| formula | symmetry | case | functional | result | observed |
|---|---|---|---|---|---|
| Cr2GaGe | Cmcm | - | r2SCAN | density 6.61 g/cm³; energy above competing phases 120 meV/atom; cohesive energy 3.38 eV/atom; states at Fermi level 0.59 per eV per atom | - |
| Mn3FeAl11 | P1 | - | r2SCAN | energy of formation -0.23 eV per atom | - |
| YSn2 | Cmcm | - | r2SCAN | volume 26.4 Å³ per atom | - |
| Sr2O2(O2) | C2/m | - | r2SCAN | energy of formation -1.88 eV per atom | SrO2 (I4/mmm): formation enthalpy -153.6 kcal/mol (298 K) |
| NaNi4O8(001) surface | C2/m | - | r2SCAN | work function 5.67 eV | - |
| Ca3Ti3Cu5 | Pmmn | without spin polarization | r2SCAN | calculated band gap 0.00 eV | - |
| YB3O6 | P1 | - | HSE06 | calculated band gap 7.04 eV | - |
| Ca2Mg7Al3P9 | P6_3 | - | HSE06 | calculated band gap 1.90 eV | - |
| LiGaSiSe4 | I222 | - | HSEsol | volume 24.5 Å³ per atom | - |
| SrTe | I-43m | - | r2SCAN+rVV10 | density 5.32 g/cm³; energy above competing phases 246 meV/atom; cohesive energy 4.02 eV/atom | SrTe (Fm-3m): cohesive energy 660 kJ/mol, or 3.42 eV per atom (heats of formation); SrTe (rock-salt, Fm-3m): density 4.83 g/cm³ |
| Ca3Mg2Fe(CO3)6 | P-1 | - | r2SCAN+U | density 3.01 g/cm³; energy above competing phases 0 meV/atom | - |
| Ba6SrBr14(0001) surface | R-3 | - | r2SCAN | ionization potential 7.01 eV | - |
| Mg3SeO6 | R-3 | - | diffusion Monte Carlo on cohesion (with LDA's fixed nodes, against r2SCAN) | correction by diffusion Monte Carlo to the cohesive energy -0.08 eV per atom | - |
| MgAlGeN3 | R3m | - | r2SCAN | net moment 0.00 μB per atom | - |
| Sr8ON4 | F-43m | - | the RPA on formation and cohesion (on r2SCAN's orbitals) | cohesive energy by the RPA 3.54 eV per atom; formation energy by the RPA -0.94 eV per atom | - |
| Co6B | P2_1/m | - | r2SCAN | volume 10.1 Å³ per atom | - |